Computed values

crystal; space group; system; theory; remark; result
Li8NbO6(001) slab; P-1, triclinic; -; DFT-r2SCAN; on (001), next to Li; "r2SCAN CH4(g) dissociative chemisorption barrier 1.652 eV; r²SCAN co-adsorption energy of adjacent CH4 fragments -0.79 eV; transition-state (TS) energy for CH4 splitting at the r2SCAN level 1.65 eV"
Pd8Bi2Sb; C2/m, monoclinic; -; DFT-r2SCAN; -; magnetic moment per atom 0.00 μB per atom
Zr6O2N; Pnnm; interstitial He; DFT-r2SCAN; -; "interstitial helium binding energy -2.47 eV; volume occupied by a single inserted He atom 4.8 Å³; Δμ_tot of the cell upon incorporation of a single He atom 0.00 μ_B"
Rb3Ca2F7; I4/mmm, tetragonal; -; DFT-r2SCAN; -; magnetic moment per atom 0.00 μB per atom
Lu17MnAl6O36(101) slab; P1, triclinic; -; DFT-r2SCAN; may be polar; surface energy per unit area 1.78 J/m2
Hf6Zr3O(130) slab; Cmc2_1, orthorhombic; -; DFT-r2SCAN; -; surface energy per unit area 2.00 J/m2
La4Ni3Au; Pmm2; -; DFT-r2SCAN; -; atomic volume 24.0 Å³ per atom
LaFe(BO3)2(10-14) slab; R-3, rhombohedral; -; r²SCAN+U; -; valence band maximum below the vacuum level 6.24 eV
K6MnTe4; P6_3mc, hexagonal; -; r²SCAN+rVV10; -; magnetic moment per atom 0.00 μB per atom
ordered Ba1.5Ca0.5Ge; P2_1/m, monoclinic; -; r²SCAN+rVV10; -; E_f -0.70 eV per atom
Nb36GaSi23; Pmm2; (102) surface; DFT-r2SCAN; -; surface energy per unit area 2.38 J/m2
Y3Zr2N4; P-3m1; (0001) surface; DFT-r2SCAN; -; surface energy per unit area 1.15 J/m2
Cs16LiAg7Nd8Br48; Fm-3m, cubic; -; HSEsol; 4f levels left out; theoretical bandgap 4.49 eV
CuGePS; Pca2_1, orthorhombic; -; the study of doping limits (r²SCAN, against HSE06's band edges); -; "Fermi-level limit for hole doping, measured upward from the top of the valence band -0.52 eV; n-type Fermi-level limit below EC 0.15 eV"
Cd2GaPN4; I-4, tetragonal; -; a search for surface states (r²SCAN); may differ on a face or cut of like energy; "theoretical band gap narrowing due to unoccupied surface states 0.03 eV; theoretical in-gap extent of occupied surface states above the bulk VBM 0.45 eV; theoretical part of the energy gap Eg taken up by surface states 0.48 eV"
Ba2MgO3; C2/c, monoclinic; -; r²SCAN+U ΔSCF, scaled to measurement; -; "energy of the first 4f→5d absorption band of Ce³⁺ 3.04 eV; emission energy Eem of the 5d → 4f transition of Ce³⁺ 2.35 eV"